Simulation summary

In$_4$AsP$_3$ in P-43m, cubic, tellurium substitutional on phosphorus (Te$_{P}$), atomically ordered alloy by r2SCAN+rVV10 with HSE06 band edges (remark: this method missed its lab check) -> upper limit of the stable charge-state range 1 e, lowest stable net charge 0.00 e